Formula	Symmetry	Functional	Result
FMoS4V	P-1	r2SCAN+rVV10	magnetization M 0.00 μB/atom
CaCu3O4	Pm-3n	r²SCAN	crystal density 5.74 g cm⁻³; decomposition energy (negative if stable) -13 meV per atom; cohesive energy 4.54 eV/atom
Cu2RhTiO6	P-1	r²SCAN	crystal density 5.95 g cm⁻³; decomposition energy (negative if stable) 50 meV per atom; cohesive energy 5.04 eV/atom; DOS at EF 0.17 per eV per atom
Ag5F14Fe3	R-3m	HSE06	enthalpy of formation -1.99 eV/atom
Ge3SrW5	Pmma	r²SCAN	enthalpy of formation -0.12 eV/atom
TiW(331) slab	Fd-3m	r2SCAN+rVV10	E_surf 2.91 J/m²
Bi2MoO6(130) slab	Cmce	r²SCAN	ionization potential (IP) 6.98 eV
OsSb2O6	C2/c	r²SCAN	atomic volume 12.6 Å^3/atom